DFT results

a Ge₃SiO(0001) slab in P3, trigonal was studied in r²SCAN (remark: may be polar), where its surface energy equals 1.3 J/m².
Within r2SCAN+rVV10, a Cd₁₄SnTe₁₆(110) slab in I-42m, tetragonal is found to have a surface energy of 0.4 J/m².